{"formula": "W17O47", "sg": "P2/m, no. 10", "case": "(10-2) face, outermost layer O, subsurface O", "xc": "r2SCAN", "tensile surface stress averaged over directions [N/m]": 2.7}
{"formula": "Ce3BeCrS7", "sg": "P63, no. 173", "case": "(11-20) face, outermost layer Ce, subsurface CeS2, 2 S, Ce and 2 S", "xc": "r2SCAN", "tensile surface stress averaged over directions [N/m]": 0.3}
{"formula": "L21 Au2HfIn", "case": "(100) face, outermost layer half a layer of Au, subsurface HfIn", "xc": "r2SCAN", "tensile surface stress averaged over directions [N/m]": 1.6}
{"formula": "Y3InO", "sg": "Pm-3m, no. 221", "case": "(110) face, outermost layer half a layer of Y, subsurface YInO", "xc": "r2SCAN", "tensile surface stress averaged over directions [N/m]": 0.7}
{"formula": "DyB2C2", "sg": "P4/mbm, no. 127", "case": "(001) face, outermost layer half a layer of Dy, subsurface B2C2", "xc": "r2SCAN", "tensile surface stress averaged over directions [N/m]": 1.5}
{"formula": "Ti6ON2", "sg": "P-31m, no. 162", "case": "(0001) face, outermost layer 3 Ti, subsurface ON2", "xc": "r2SCAN", "tensile surface stress averaged over directions [N/m]": 0.5}
{"formula": "SrCeI4", "sg": "C2/c", "case": "(11-1) surface, ending in half a plane of I over I", "xc": "r2SCAN", "tensile surface stress averaged over directions [N/m]": 0.2}
{"formula": "Ca2BiPtO6", "sg": "P21/c, no. 14", "case": "(111) face, outermost layer O, subsurface 3 O, O and Ca", "xc": "r2SCAN", "tensile surface stress averaged over directions [N/m]": 1.2}
{"formula": "Sc2Fe3Si", "sg": "P63/mmc, no. 194", "case": "(0001) face, outermost layer half a layer of Si, subsurface Sc", "xc": "r2SCAN", "tensile surface stress averaged over directions [N/m]": 2.4}
{"formula": "CdZnTe2", "sg": "I-42d, no. 122", "case": "(110) face, outermost layer Te, subsurface CdZn", "xc": "r2SCAN+rVV10", "tensile surface stress averaged over directions [N/m]": 0.3}
{"formula": "magnesium silicide (Mg2Si)", "sg": "Fm-3m, no. 225", "case": "(110) face, outermost layer Mg2Si, subsurface Mg2Si", "xc": "r2SCAN", "tensile surface stress averaged over directions [N/m]": 0.4}
{"formula": "cobalt titanate (CoTiO3)", "sg": "R-3, no. 148", "case": "(10-11) face, outermost layer O, subsurface Co", "xc": "r2SCAN+U", "tensile surface stress averaged over directions [N/m]": -0.8}